Computed values

With r2SCAN on r2SCAN+rVV10 geometries, we obtain for Si_Hf at the 180° domain wall on (010) in polar orthorhombic Hf0.5Zr0.5O2 (space group Pca2_1) (tetragonal pattern kept, polar layers in register, cations ordered in planes alternating along c, -1% biaxial strain across the polar axis, charge 0, defect at (0, 0, 0) of the non-polar parent cell, one defect per 53 Å² of wall) (remark: not checked against measurements) a size of its energy difference between the two domains of 0.000 eV.
With r2SCAN meta-GGA, we obtain for ordinary Si–O bond in the vicinity of the interface of amorphous Y2O3 on amorphous SiO2 (0.7 Å into the amorphous SiO2 from interface 1, total charge 0, reaction: Si-O + H2 → Si-H + H-O) (remark: one path at one site in one model; may include a change elsewhere in the stack; not checked against measurements) an energy of the initial state relative to the neutral site alone and H2 in the gas of 0.38 eV, an energy of the transition state relative to the neutral site alone and H2 in the gas of 1.70 eV and an energy of the final state relative to the neutral site alone and H2 in the gas of 0.31 eV.
Calculations on Li-doped ZnTe (F-43m, 6.25% of Zn sites substituted, 1.1×10²¹ cm⁻³) (periodically repeated neutral impurity, at the pure host's r2SCAN+rVV10 lattice constants, SOC not included) with LAK on r2SCAN geometries (remark: not checked against measurements) yield a band velocity relative to the undoped band's (corrected for the array's band folding, at the Fermi surface) of 0.95, a spectral weight kept by the unfolded band (at the Fermi surface) of 94 %, a share of the band on Li (at the Fermi surface) of 0.8 % and a share of the band on the replaced atom before doping (at the Fermi surface) of 1.2 %.
Calculations on one antimony atom incorporated on the aluminum sublattice of RuAl at 4.2 Å below the Al/Ru-terminated (110) face with RPBE on rescaled rev-vdW-DF2 geometries (remark: the same calculation in rev-vdW-DF2 missed its lab check on pure metals) yield a substitution energy (Sb taken from gaseous SbH3 minus 3/2 H2, Al returned to solid Al) of 0.11 eV.
Calculations on a wurtzite Al0.67Sc0.33N(0001) capacitor with short-circuited Mo(110) electrodes (8 cation planes thick, ordered alloy with zigzag chains of the rarer cation, bcc Mo strained to fit the film, abrupt single-domain model, with Ta in place of the metal of the electrode's first plane at its top interface, polarized away from the top interface, planes counted from the interface that the polarization points away from) with r2SCAN+rVV10 (remark: not checked against measurements) yield a mean cation Bader charge in cation plane 1 of 2.18 e, a mean cation Bader charge in cation plane 2 of 2.22 e, a mean cation Bader charge in cation plane 3 of 2.23 e, a mean cation Bader charge in cation plane 4 of 2.22 e, a mean cation Bader charge in cation plane 5 of 2.23 e and a mean cation Bader charge in cation plane 6 of 2.22 e.
Calculations on the In-In pair (In_Sn–In_Sn) in cassiterite (SnO2) (charge -1, spin 1/2, about Cs symmetry, nucleus: Sn with 6 O at 2.05 to 2.08 Å, 4.76 Å from the atom with the most spin, mean of 2 alike) with r2SCAN on HSE06 geometries (remark: the isotropic part lacks core polarization) yield an isotropic ¹¹⁹Sn hyperfine coupling a of 27.8 MHz and an axial ¹¹⁹Sn hyperfine coupling b (A∥ = a + 2b) of -0.64 MHz.
With transition-state theory on RPBE with r2SCAN+rVV10's prefactor, we obtain for isolated W(ads) on biaxially strained Cu(110) (ε = −3%, compressive) (remark: not checked against measurements; the adatom is metastable, as it's lower once it enters or rearranges the surface; the adatom is partly embedded, or the surface buckles under it) a rate per path of hopping in the second easiest direction (25 °C) of 3.5e-23 s⁻¹, a rate per path of hopping in the second easiest direction (100 °C) of 4.3e-16 s⁻¹, a rate per path of hopping in the second easiest direction (250 °C) of 5.2e-08 s⁻¹ and a rate per path of hopping in the second easiest direction (400 °C) of 0.0016 s⁻¹.
With r2SCAN-D4/SMD//B3LYP-D4, we obtain for cleavage of SiH(NH2)2-H at its Si-H bond by the HF2⁻ anion in water, a cluster model of hydrogen-rich nitride or polysilazane (associative attack at 1 molar etchant, with 3 more water molecules included explicitly) (remark: this method missed its lab check; probably overstates the barrier, as another protonated group would leave first) a Gibbs energy barrier at 25 °C (largest rise from the reactants or any minimum reached first) of 83.1 kJ/mol and a log10 of the Eyring rate per bond in s⁻¹ (25 °C, 1 mol/L of etchant) of -1.8.
Calculations on an O atom (bonded to 1 Ga and 2 Zn; 3.50 Å from the defect) at an O vacancy (charge +2; the missing O was bonded to 1 Ga and 3 Zn; nearest metals Ga at 2.0 Å, Zn at 2.1 Å, Zn at 2.6 Å, Zn at 2.7 Å and Ga at 3.2 Å) in amorphous Ga-Zn mixed oxide with a molar Ga-to-Zn ratio of 1:5 with r2SCAN meta-GGA (remark: such values missed their lab check; a learned potential made the glass) yield a quadrupole coupling C_Q of ¹⁷O of 3.81 MHz and a field-gradient asymmetry η of 0.10.
With optB88-vdW//rev-vdW-DF2, we obtain for the HCHO* → CH2* + O* step on the (0001) facet of Ru precovered with 1.3 hfac per nm² (1.59 nm² cell, hfac: hexafluoroacetylacetonate) (remark: the same calculation in rev-vdW-DF2 missed its lab check on clean surfaces' barriers; any barrier to entering the layer is left out) an energy of the transition state relative to the gas-phase reactant of -0.49 eV.
With PBEsol ΔSCF on r2SCAN+rVV10 geometries, we obtain for a Zn atom (in C2H5Zn; bonded to C, and to 3 Ni of the surface) of the adsorbed product of the step ZnEt2 → ZnEt* + Et* on adsorbate-free Ni(111) (surface concentration Γ = 1.20 nm⁻²) (remark: its lab check passed, but had no case like this; its calibration, in a metal, may not carry over; the product may have lower forms) a core-level Zn 2p3/2 binding energy (from the Fermi level, calibrated to one measured line) of 1020.94 eV.
Calculations on the gas-phase abstraction Ni(EtCp)2 + CH3 → Ni(cyclo[C(CH2CH2)CHCHCHCH])(EtCp) + CH4 with transition-state theory with Eckart tunneling on PBE0-D3(BJ)//ωB97X-D3(BJ) (remark: not checked against measurements; spin-contaminated) yield a log10 of the rate constant in cm³ molecule⁻¹ s⁻¹ (100 °C, high-pressure limit) of -18.7, a log10 of the rate constant in cm³ molecule⁻¹ s⁻¹ (200 °C, high-pressure limit) of -17.8, a log10 of the rate constant in cm³ molecule⁻¹ s⁻¹ (300 °C, high-pressure limit) of -17.1 and a log10 of the rate constant in cm³ molecule⁻¹ s⁻¹ (400 °C, high-pressure limit) of -16.6.
Calculations on polar orthorhombic (Pca21) HfO2 with La on 6.25% of the cation sites and compensating vacancies on 1.56% of the O sites (εxx = εyy = -3% referred to the polar phase's (111) plane, this phase's own lowest-energy orientation, one SQS realization, Hf30La2O63) with DFT-LDA (remark: not checked against measurements) yield a shortest edge of the pseudocubic cell of 4.973 Å, a middle edge of the pseudocubic cell of 5.014 Å and a longest edge of the pseudocubic cell of 5.148 Å.
Calculations on a Ga atom (bonded to 5 O; 2.44 Å from the defect) at interstitial H (charge +1; as a hydroxyl; nearest metals Ga at 2.3 Å, Ga at 2.4 Å, Ga at 2.7 Å, Ga at 2.9 Å and Ga at 3.0 Å) in amorphous Ga-Zn mixed oxide with a molar Ga-to-Zn ratio of 5:1 with LAK on r2SCAN geometries (remark: such values missed their lab check; a learned potential made the glass) yield a quadrupole coupling C_Q of ⁷¹Ga of 9.3 MHz.
With HSE06 on r2SCAN geometries, we obtain for an O atom (bonded to 1 In and 3 Zn; 2.81 Å from the defect) at interstitial H (charge -1; as H on metal; nearest metals Zn at 1.6 Å, Zn at 1.9 Å, In at 2.2 Å, Zn at 3.0 Å and Zn at 3.1 Å) in amorphous In-Zn mixed oxide with a molar In-to-Zn ratio of 1:3 (remark: such values missed their lab check; a learned potential made the glass; usually not the lowest form at this charge; the sign means little, as η is near 1) a quadrupole coupling C_Q of ¹⁷O of -2.08 MHz.
Calculations on Al-doped m-Hf0.75Zr0.25O2 (P21/c), 6.25 cat% Al, with 1.56% compensating O vacancies (relaxed lattice parameters and positions (zero stress), one Hf23Zr7Al2O63 SQS, no configurational averaging) with r2SCAN+rVV10 yield a monoclinic angle of 99.3 degrees and a volume per cation site of 34.20 Å³.
With a mean-field microkinetic model on r2SCAN+rVV10//rev-vdW-DF2 (worse than guessing on published processes), we obtain for thermal ALD of iridium on the Ir(100) surface by sequential exposure to dicarbonyl(cyclopentadienyl)iridium(I) and H2O (doses: 10 Pa for 2 s then 100 Pa for 10 s, with 5 s purges) (remark: this model missed its lab check; the precursor already loosens a ligand as it lands; the model has no sink for the precursor's carbon, so any that stays limits growth; no sign that the precursor is stable) a highest temperature of the ALD window (scanned from 50 to 400 °C) of 400 °C.
Calculations on the reaction H2* → 2 H* on CH3-precovered (8.6 nm⁻²), Al/Sc-terminated Al3Sc(111) (1.16 nm² surface supercell) with harmonic transition-state theory on rev-vdW-DF2 (remark: this method missed its lab check on clean surfaces' barriers) yield a log10 of the forward rate constant in s⁻¹ (200 °C) of 4.0, a log10 of the forward rate constant in s⁻¹ (300 °C) of 5.0, a log10 of the forward rate constant in s⁻¹ (400 °C) of 5.7, a log10 of the backward rate constant in s⁻¹ (300 °C, per site at unit coverages) of 3.8 and a log10 of the reaction probability per collision from the gas (300 °C, if the layer doesn't block it) of -6.4.
Calculations on the reaction Hf(N(CH3)2)3(NH2)(Cp)* → Hf(HN(CH3)2)(N(CH3)2)2Cp(NH)* on Hf/N-terminated HfN(100) with RPBE//rev-vdW-DF2 (remark: this method puts whole depositions too far uphill) yield a reaction energy (each species adsorbed separately) of -0.45 eV.
Calculations on the elementary step CH2CC* + * → CH2* + C2* on Al-terminated Ni2Al3(10-11) with rev-vdW-DF2 (remark: this method missed its lab check) yield an activation barrier from the adsorbed reactant of 1.26 eV.
With DFT (PBEsol), we obtain for one adsorbed antimony atom at a step with a triangular microfacet (B type) on the (111) surface of rhodium (remark: the same calculation in r2SCAN+rVV10 missed its lab check on barriers) a hopping barrier on the upper terrace of 0.235 eV, a hopping barrier along the step's foot of 0.643 eV, a barrier for descending the step by a hop, from its upper edge of 0.705 eV, a Ehrlich-Schwoebel barrier by a hop (descent saddle less terrace saddle) of 0.572 eV, a barrier for descending the step by exchange, from its upper edge of 0.548 eV and a Ehrlich-Schwoebel barrier by exchange (descent saddle less terrace saddle) of 0.415 eV.
Calculations on the gas-phase dissociative electron attachment e⁻ + TeMe(NEt2) → TeMe + NEt2⁻ with ωB97M-V//ωB97X-D3(BJ) (remark: not checked against measurements) yield a thermochemical threshold energy at 0 K of 0.96 eV.
Calculations on the Si-B pair (Si_B–B_N) in hexagonal BN (at the measured lattice, charge 0, spin 1/2, about Cs symmetry, nucleus: N with 3 B at 1.43 to 1.46 Å, 2.54 Å from the atom with the most spin, mean of 2 alike) with DD-PBE0 on HSE06 geometries (remark: the sign means little, as η is near 1) yield a quadrupole coupling eQVzz/h of ¹⁴N of 0.56 MHz.
With RPBE-D3(0) on r2SCAN+rVV10 geometries, we obtain for a single Ne atom on freestanding graphene with one C monovacancy (remark: r2SCAN+rVV10 missed its lab check on the few such cases measured) an adsorption energy (in its physisorption well, negative if bound) of -0.033 eV.